formula  space group  case  theory  remark  result
rhombohedral CNH$_6$F  No. 160  +1.5% biaxial strain in the (0001) plane  PET-OMAD-S+D3(BJ) (machine-learned potential)  without LO-TO splitting  highest-frequency Γ mode without LO–TO splitting 3036 cm-1
monoclinic Ba$_2$N$_2$H  No. 15  -  HISS  -  calculated electronic band gap 0.00 eV